First-principles data

PBEsol predicts that SnPb3Se4 (space group Pm-3m) has a Debye temperature derived from elastic moduli of 212.5 K.